Simulation summary

Crystal  Symmetry  System  Method  Remark  Result  experiment
PbSb  Fm$\bar{3}$m  in the unit cell of PbBi  GGA-PBEsol  doubtful: the k-mesh, or the interpolation on it, may be too coarse  D(E) averaged from about 0.2 eV below to about 0.2 eV above E$_F$ 0.841 states/eV per atom; average electron speed at the Fermi level 10.58 10⁵ m/s  -
In$_3$P$_2$Sb  P3m1  under biaxial strain of +1% in the (0001) plane  GGA-PBEsol  -  strain energy per atom 1.613 meV/atom; direction-averaged in-plane stress σ$_{ip}$ (positive for tension) 1.119 GPa  -
IrRuCl$_6$  -  two-dimensional (2D) nanosheet, uniaxially strained by +2% along a shortest lattice vector  GGA-PBEsol  -  magnetic moment per atom 0.1 μB/atom  -
Ni3Au  Pm-3m  -  GGA-PBEsol  -  θ$_D$ from the mean sound velocity 362.8 K  -
ZrTiSe$_4$  P$\bar{4}$m2  under an applied pressure of 1 GPa  GGA-PBEsol  -  volumetric change -1.139 %  -
MgSO  R3m  +1.6% biaxial strain in the (0001) plane, other dimensions held  GGA-PBEsol  -  strain energy per atom 3.472 meV/atom; direction-averaged in-plane stress σ$_{ip}$ (positive for tension) 2.510 GPa  -
Ag$_2$CuSn  Pmm2  +3% (010) biaxial strain, out-of-plane dimension fixed  GGA-PBE  -  average nearest-neighbor distance 2.919 angstrom; min. Ag–1NN distance 2.901 angstrom; distance from Ag to its farthest first-shell neighbor 3.112 angstrom  -
trigonal tellurium  P3$_1$21  under biaxial strain of +1% in the (0001) plane  GGA-PBE  -  lattice parameter along the a axis 4.560 angstrom; unit-cell edge length c 5.918 angstrom; density ρ 5.964 g/cm^3; average nearest-neighbor distance 2.885 angstrom; min. Te–1NN distance 2.885 angstrom; distance from Te to its farthest first-shell neighbor 2.885 angstrom  unstrained Te (A8 (Se type), hexagonal, P3121): a = 4.457, c = 5.927 Å (298 K); unstrained Te (hexagonal chains, P3121): density 6.25 g/cm³ (298 K)